Crystal; Symmetry; Method; Result; experiment
actinium nitride (Ac3N2); R-3m; r2SCAN+rVV10; "ρ 9.12 g/cm³; decomposition energy ΔE_d (compound minus competing phases) 27 meV per atom; E_coh 5.28 eV atom⁻¹; DOS at E_F 0.63 per eV per atom"; -
Pd3Pt5Au4 intermetallic; P-1; DFT-PBEsol; "ρ 18.56 g/cm³; decomposition energy ΔE_d (compound minus competing phases) 28 meV per atom; DOS at E_F 1.16 per eV per atom"; -
α-LaS2; P21/c; r2SCAN+rVV10; "ρ 4.88 g/cm³; decomposition energy ΔE_d (compound minus competing phases) -12 meV per atom; E_coh 5.64 eV atom⁻¹"; "LaS2 (phase not stated): cohesive energy 377.81 kcal/mol; LaS2 (tetragonal): density 4.9 g/cm³"
mercury tantalum sulfide (HgTa2S4); P2/c; r2SCAN+rVV10; "ρ 7.95 g/cm³; decomposition energy ΔE_d (compound minus competing phases) 2 meV per atom; E_coh 5.29 eV atom⁻¹; DOS at E_F 0.63 per eV per atom"; -
indium gallium fluoride (InGaF4); Cc; DFT-r2SCAN; "ρ 4.96 g/cm³; decomposition energy ΔE_d (compound minus competing phases) -6 meV per atom; E_coh 3.99 eV atom⁻¹"; -
SnGe2O6; P42/mnm; r2SCAN+rVV10; "ρ 6.53 g/cm³; decomposition energy ΔE_d (compound minus competing phases) 35 meV per atom; E_coh 5.04 eV atom⁻¹"; -
cesium rubidium lithium telluride (Cs3RbLi3Te3); P4/nmm; r2SCAN+rVV10; "ρ 3.76 g/cm³; decomposition energy ΔE_d (compound minus competing phases) 17 meV per atom; E_coh 2.68 eV atom⁻¹; DOS at E_F 0.11 per eV per atom"; -
YRu5Al7; Imm2; DFT-PBEsol; "ρ 6.49 g/cm³; decomposition energy ΔE_d (compound minus competing phases) 173 meV per atom; DOS at E_F 0.80 per eV per atom"; -